Computed values

formula; symmetry; system; measured; theory; remark; result
GdFeO3-type bismuth manganite; -; (100) facet, 5.6 Å film; -; r²SCAN; -; ionisation energy 5.23 eV
InSnTe; R-3m; -; -; PET-OMAD-S+D3(BJ) (machine-learned potential); -; E_f -0.12 eV/atom
hexagonal Zr4ZnGaC2; P-6m2; (11-20) facet, 4.9 Å film; -; SevenNet-l3i5 (machine-learned potential); -; surface energy per unit area 1.64 J m⁻²
hexagonal Ti3Nb3Ge2Si; P-62m; -; -; PET-OMAD-S (machine-learned potential); -; "VRH shear modulus G 78.95 GPa; Young's modulus E in the Hill approximation 202.1 GPa; single-crystal elastic constant C11 269.4 GPa; single-crystal elastic constant C12 94.18 GPa; single-crystal elastic constant C13 114.5 GPa; single-crystal elastic constant C33 201.4 GPa"
monoclinic Sn3Se4; C2/m; -; -; MACE-MPA-0 (machine-learned potential); -; bulk modulus B 31 GPa
monoclinic Co4Ni2Pt3Cu; Cm; -; -; r²SCAN; -; E_f -0.05 eV/atom
tetragonal Mg2CdZnSe4; I-42m; (100) facet, 8.9 Å film; -; WC; -; electron affinity (EA) 5.34 eV
monoclinic Nb2Sn2Te5SSe2; Cm; -; -; rVV10; -; computed energy gap 0.00 eV
Na2ZnO2; P21/c; neutral Na vacancy (site 1 of 2), 40-atom cell; -; DD-RSH-CAM; -; "computed E_LUMO − E_HOMO 2.462 eV; net magnetic moment of the simulation cell (spin only) 1 μ_B; largest single-site spin moment (m_max) 0.806 μ_B"
tetragonal manganese aluminum boride; P4/mbm; rhenium-for-manganese substitution, 1 in 12; -; MS0; doubtful: it includes the strain energy of another functional's geometry; energy of substitution -0.29 eV
cubic MgScNiCu; F-43m; (110) facet, 8.8 Å film; -; TASK; -; near-Fermi-level density of states (DOS, window half-width ≈ 0.2 eV) 0.573 states/eV per atom
tetragonal HfPt2Si2; I4/mmm; neutral silicon vacancy, 25-atom cell; -; AM05; -; near-Fermi-level density of states (DOS, window half-width ≈ 0.4 eV) 0.498 states/eV per atom
In3SbTe2; Immm; (100) surface, 6.5 Å film; -; r²SCAN; -; "average nearest-neighbor distance 2.968 Å; z_max − z_min of the slab's atomic positions 4.624 Å; minimum nearest-neighbour distance 2.920 Å"
Ca3Pd2Au; Cmmm; -; -; HSE; -; computed energy gap 0.00 eV
GeC; P-6m2; (11-20) surface, 8.0 Å film; -; GGA-PBEsol; -; work function Φ 4.85 eV
4H-zinc sulphide; -; lead-for-zinc substitution (site 1 of 2), 1 in 16; undoped ZnS (4H, P63mc): band gap = 3.85 eV; HSE; -; "computed largest eigenvalue gap in the neighborhood of the Fermi level 2.044 eV; computed E_LUMO − E_HOMO 2.044 eV"
tetragonal Sr2Zn3Ga4Ge; P-4m2; neutral strontium-on-zinc antisite defect (4-fold site), 30-atom cell; -; r²SCAN; -; "average outward relaxation of the first-neighbor shell around the defect 0.324 Å; maximum host-atom displacement 0.355 Å"
trigonal V2SnO6; P-31m; -; -; r²SCAN; -; E_f -2.32 eV/atom
hexagonal Ti6SnGePt; P-6; -; -; LDA; doubtful: it includes the strain energy of another functional's geometry; E_f -0.56 eV/atom
triclinic KGeTe3; P-1; -; -; GGA-PBEsol; without LO-TO splitting; highest Γ-point phonon frequency 236 cm-1
rhombohedral ordered Cd0.5Zn0.5Se; R3m; (11-20) facet, 8.3 Å film; -; MACE-MPA-0 (machine-learned potential); -; surface energy per unit area 0.24 J m⁻²
monoclinic Mg2Ge2Se3Te3; Cm; -; -; r2SCAN+rVV10; -; near-Fermi-level density of states (DOS, window half-width ≈ 0.4 eV) 0.137 states/eV per atom
CuP4; P21/c; -; -; r²SCAN; -; E_f -0.05 eV/atom
monoclinic TiTa2Nb2; C2/m; (100) facet, 20.0 Å film; -; SG4; -; work function Φ 3.81 eV